r²SCAN+rVV10 run on amorphous SiO2 surface bearing 4.1 OH groups per nm², reaction O-H* + LaCp3 → O-La(C5H5)2* + CpH (LaCp3 = tris(cyclopentadienyl)lanthanum) at a full inhibitor layer of (dimethylamino)trimethylsilane (bound by SiMe3(NMe2) + H* → SiC3H9* + C2H7N; 2.8 per nm²), 1.45 nm² supercell (remark: not checked against measurements; a spectator ligand has slipped on or left its metal; one patch of a glass that a learned potential made; the slab has a lower form) finished: transition-state energy (relative to the separated reactants) = 2.11 eV, shift of the transition-state energy by the inhibitor (inhibited less uninhibited surface, each at its best site) = 3.00 eV, reaction energy (from the separated reactants to the adsorbed products) = 1.68 eV
ωB97M-V//r²SCAN+rVV10 run on amorphous HfO2 surface bearing 6.7 OH groups per nm², reaction O-H* + Hf(NMe2)4 → O-Hf(NMe2)3* + HNMe2 (Hf(NMe2)4 = tetrakis(dimethylamido)hafnium) at a full inhibitor layer of 1,2-ethanedithiol (bound by ethanedithiol + OH* → C2H5S2* + H2O; 3.3 per nm²), 1.19 nm² supercell (remark: not checked against measurements; from a constrained structure, not a true saddle; one patch of a glass that a learned potential made) finished: transition-state energy (relative to the separated reactants) = 0.65 eV, activation barrier (from the adsorbed state) = 1.66 eV, shift of the transition-state energy by the inhibitor (inhibited less uninhibited surface, each at its best site) = 2.78 eV